First-principles data

Crystal & Space group & System & Functional & Remark & Result & lab value \\
\hline
tetragonal MnCaO3 & - & - & GGA-PBE & - & maximum spin magnetic moment on a single atom 2.541 μ_B & MnCaO3 (orthorhombic perovskite, Pnma): ordered moment = 2.75 μB (for Mn) \\
potassium nickel gallium fluoride (K2NiGaF7) & #74 & - & r²SCAN & - & maximum spin magnetic moment on a single atom 1.770 μ_B & - \\
Ti3Nb2Mn7 intermetallic & #164 & - & GGA-PBE & - & maximum spin magnetic moment on a single atom 0.720 μ_B & - \\
cobalt nickel titanium oxide (CoNiTi2O6) & #146 & +6.75% [1-100]/[11-20] shear strain & GGA-PBE & - & maximum spin magnetic moment on a single atom 2.536 μ_B; ΔE vs. the undeformed cell 10.19 meV per atom; shearing stress 4.678 GPa & - \\
rutile FeF2 & P42/mnm & +2% biaxial strain in the (001) plane, other dimensions held & PBE+D2 & - & maximum spin magnetic moment on a single atom 3.347 μ_B & unstrained FeF2 (P42/mnm): ordered moment = 4 μB (for Fe, 23 K) \\
titanium rhenium sulfide (Ti3ReS8) & #187 & lattice fixed to that of Mo3ReS8 & GGA-PBE & - & maximum spin magnetic moment on a single atom 0.000 μ_B & - \\
GdAg3B & Pm-3m & on the lattice of GdRh3B & revPBE & - & maximum spin magnetic moment on a single atom 7.372 μ_B & - \\
potassium sodium manganese fluoride (KNaMn2F7) & #74 & - & PBE+U & - & maximum spin magnetic moment on a single atom 4.580 μ_B & - \\
LiMg14FeO16 & P4/mmm & - & GGA-PBEsol & - & maximum spin magnetic moment on a single atom 3.962 μ_B & - \\
Li2Sr4Mn3P6 & Cmcm & - & GGA-PBE & - & maximum spin magnetic moment on a single atom 3.880 μ_B & - \\
Zr2VWSe8 & - & sheet & GGA-PBEsol & not the ground state; doubtful & maximum spin magnetic moment on a single atom 1.166 μ_B & - \\
beta-CoSO4 & - & - & r²SCAN & - & maximum spin magnetic moment on a single atom 2.730 μ_B & ordered moment = 3.84 μB (β, for Co, 4.2 K, neutron diffraction) \\
Co3In6Al4 intermetallic & #194 & - & GGA-PBE & - & maximum spin magnetic moment on a single atom 0.000 μ_B & - \\
potassium iron hafnium oxide (KFeHf2O6) & #38 & - & GGA-PBEsol & not the ground state & maximum spin magnetic moment on a single atom 3.891 μ_B & - \\
silver chromium selenide (AgCrSe2) & #160 & in the ferromagnetic phase & LDA (VWN) & - & maximum spin magnetic moment on a single atom 2.733 μ_B & AgCrSe2 (R3m): ordered moment = 2.7 μB (for Cr, neutron diffraction) \\
BaCrNiO4 & Pmmn & - & PBE+U & - & maximum spin magnetic moment on a single atom 2.720 μ_B & - \\
NiClI & - & nanosheet & r²SCAN & - & maximum spin magnetic moment on a single atom 1.484 μ_B & - \\
Fe3LaB4O12 & #155 & -0.75% isotropic strain within the (0001) plane & HSE & not the ground state & maximum spin magnetic moment on a single atom 4.285 μ_B & - \\
Mn2SiTeO7 & #8 & -0.8% isotropic strain within the (001) plane & GGA-PBEsol & - & maximum spin magnetic moment on a single atom 3.643 μ_B; ΔE vs. the undeformed cell 1.061 meV per atom; mean in-plane stress σ∥ (positive = tensile) -1.508 GPa & - \\
potassium manganese nickel fluoride (K2MnNiF8) & #14 & - & r²SCAN & - & maximum spin magnetic moment on a single atom 2.960 μ_B & - \\
silver cerium yttrium selenide (Ag2CeYSe4) & #12 & - & GGA-PBEsol & - & maximum spin magnetic moment on a single atom 0.933 μ_B & - \\
lanthanum iron aluminum oxide (La2FeAlO6) & #148 & - & GGA-PBE & not the ground state & maximum spin magnetic moment on a single atom 3.785 μ_B & - \\
manganese bromide (MnBr2) & #12 & - & LDA+U & - & maximum spin magnetic moment on a single atom 4.561 μ_B & MnBr2 (trigonal, P-3m1): ordered moment = 5 μB (for Mn, 1.35 K) \\
lithium cobalt bismuth oxide (Li2Co3BiO8) & #166 & - & r²SCAN & - & maximum spin magnetic moment on a single atom 0.000 μ_B & - \\